Simulation summary

formula, case, functional, remark, result
"ClF3 on an unpassivated Si(100) wafer surface, p(2×2) with buckled dimers", "coverage 0.85 per nm², reacted: split into Cl (on Si) and 3 × F (on Si), 3 Cl-F bonds opened", r²SCAN+rVV10, this method missed its lab check, "adsorption energy with surface reaction, referenced to the gas-phase molecule (exothermic negative) -15.07 eV"
vitreous SiO2, "reaction Si-O + HCl → Si-Cl + H-O of one molecule with one Si-O bond, scissile bond of 1.63 Å chosen to give a low-energy product, attacked Si center 4-fold coordinated by O, departing O 2-fold by Si with a bond angle of 143°", transition-state theory on r²SCAN+rVV10, not checked against measurements; a learned potential made the glass; no tunnelling or back reaction, "common logarithm of the preexponential factor A in s⁻¹ (T = 900 °C, zero-point contribution included) 11.6"
free pair of neutral zirconium and niobium atoms, "b = 0 trajectory on the lowest electronic state found, as a function of relative translational energy", scalar-relativistic PBE0, not checked against measurements, minimum interatomic separation R_min in a collision at 1 eV 1.709 Å; minimum interatomic separation R_min in a collision at 3 eV 1.656 Å; minimum interatomic separation R_min in a collision at 10 eV 1.534 Å; minimum interatomic separation R_min in a collision at 30 eV 1.364 Å; minimum interatomic separation R_min in a collision at 100 eV 1.132 Å; minimum interatomic separation R_min in a collision at 300 eV 0.905 Å
amorphous-phase Ga2O3, "O atom (of a hydroxyl; neighbours Ga at 1.90 Å (which has 4 O), Ga at 1.91 Å (5 O); H at 1.014 Å; 1.01 Å from the defect) at an O vacancy holding two H (charge +2; as one H on metal and a hydroxyl; the missing O was bonded to 4 Ga; nearest metals Ga at 1.8 Å, Ga at 2.1 Å, Ga at 2.2 Å, Ga at 2.4 Å and Ga at 3.3 Å)", LAK on r²SCAN geometries, such values missed their lab check; a learned potential made the glass, oxygen-17 quadrupolar coupling C_Q 5.36 MHz; asymmetry parameter η of the electric field gradient tensor 0.50
Al-terminated L12 Al3Sc(100) with one adsorbed N atom per cell, 134 Å² surface cell, DFT (r2SCAN), -, "d_Al-N (mean, added atom–substrate bonds) 2.00 Å; d_Sc-N (mean, added atom–substrate bonds) 2.41 Å"
bond-breaking step RhCl(CO)2* → Rh(CO)2* + chlorine adatom on rhodium (111) with a preadsorbed NH density of 4.0 nm⁻², lateral cell area: 1.01 nm², RPBE//rev-vdW-DF2, -, "forward activation barrier from the adsorbed reactant 0.41 eV; ETS relative to the gas-phase reactant -1.30 eV; transition-state energy relative to that on the clean surface, both referenced to the gas phase 0.43 eV"
amorphous HfO2 film surface with an areal OH density of 6.7/nm², "reaction O-H* + Hf(MeCp)2Me(OMe) → O-Hf(MeCp)2Me* + MeOH (Hf(MeCp)2Me(OMe) = methoxo(methyl)bis(methylcyclopentadienyl)hafnium) at a full inhibitor layer of trimethoxy(propyl)silane (bound by Si(nPr)(OMe)3 + H* → SiC5H13O2* + CH4O; 2.5 per nm²), less one molecule per cell,, 10 Pa gas pressure, 1.19 nm² cell", transition-state theory on rev-vdW-DF2//r²SCAN+rVV10, "not checked against measurements; from a constrained structure, not a true saddle; one patch of a glass that a learned potential made; the products lie above the transition state; with estimated vibrations", "Arrhenius parameter Ea for the rate constant from the adsorbed state at 250 °C 1.77 eV; log10 of the first-order rate constant for reaction of the adsorbed species, in s⁻¹, at 250 °C -6.2; log10 of the reactive uptake coefficient at 250 °C -16.7"
amorphous InGaZnO4 generated with a cooling rate of 270 K/ps, "Ga atom (bonded to 5 O; 3.51 Å from the defect) at an O vacancy holding one H (charge -1; as H on metal; the missing O was bonded to 1 In and 3 Zn; nearest metals In at 1.6 Å, In at 1.8 Å, Zn at 2.0 Å, Zn at 3.6 Å and In at 3.9 Å)", HSE06 on r²SCAN geometries, "such values missed their lab check; a learned potential made the glass; metals trap two of the electrons, and in HSE06 such forms are almost never as stable as charge +1; includes a lasting rearrangement of the glass", ⁷¹Ga quadrupolar coupling constant C_Q -18.0 MHz
conversion of the SiH3OC(CH3)(CHC(CH3)(O)) adsorbate to acetylacetonate and SiH3 adspecies at the Si-terminated (111) face of NiSi2, acac: acetylacetonate, optB88-vdW//rev-vdW-DF2, "not checked against measurements; a lower, chelated state may have been missed", ΔE of reaction with adsorbates at infinite separation 0.03 eV
elementary step CHCCCCH* + * → CHCCC* + CH* on Mo(110), -, rev-vdW-DF2, -, "C···C distance in the TS, breaking bond 1.97 Å; modulus of the imaginary harmonic frequency of the transition structure on a rigid slab 445 cm-1; transition-state net Bader charge of the adsorbate -2.69 e; zero-point vibrational energy correction to the forward reaction barrier -0.06 eV"
Br atom loss from gaseous YCl2Br to form YCl2, -, PBE0-D3(BJ)//ωB97X-D3(BJ), not checked against measurements, dissociation energy at 0 K 4.60 eV
amorphous In-Ga-Zn oxide (In:Ga:Zn = 10:1:1), "O atom (neighbours In at 2.08 Å (which has 5 O), In at 2.11 Å (6 O), In at 2.16 Å (6 O)), defect-free, quenched sample 2, 1 eV broadening, energy scale calibrated to ZnO's measured peak", LAK with a full core hole on r²SCAN geometries, not checked against measurements; a learned potential made the glass, "O K-edge XANES peak height (absolute cross section, peak 1 of 2) 0.95 Mb; O K-edge absorption cross section at the 2nd of 2 peaks 0.85 Mb"